First-principles data

GGA-PBEsol run on O diffusion along the Σ13 (510)[001] symmetric tilt grain boundary in bcc Mo (remark: the same calculation in r2SCAN missed its lab check) finished: interstitial O migration energy along [001] = 0.60 eV, interstitial O migration energy along [15̄0] = 2.41 eV
RPBE run on O atom migration along the coincidence-matched Cu(111)/TiN(111) heterointerface with N-terminated TiN, matched at 4:3 surface cells, rotated by 30°, TiN strained by -2.4% and -2.4% (remark: the same calculation in r2SCAN missed its lab check; an idealized interface) finished: interstitial O migration energy along [1̄01] = 0.40 eV, interstitial O migration energy along [12̄1] = 0.40 eV
GGA-PBEsol run on volume diffusion of oxygen in copper (remark: the same calculation in r2SCAN missed its lab check) finished: migration barrier of the interstitial O = 0.57 eV
RPBE run on O diffusion along the coincidence interface of Mo(110) with Ta-terminated WC-type TaN(0001), matched at 15:14 surface cells, rotated by 0.4°, TaN strained by 1.4% and -0.7% (remark: the same calculation in r2SCAN missed its lab check; an idealized interface) finished: interstitial O migration energy along [1̄11] = 1.92 eV, interstitial O migration energy along [11̄2] = 1.54 eV
rev-vdW-DF2 run on O diffusion along the coincidence interface of Rh(111) with two sheets of graphene, matched at 13:16 surface cells, rotated by 13.9°, graphene strained by -1.6% and -1.6% (remark: the same calculation in r2SCAN missed its lab check; an idealized interface) finished: interstitial O migration energy along [1̄01] = 0.73 eV, interstitial O migration energy along [12̄1] = 0.73 eV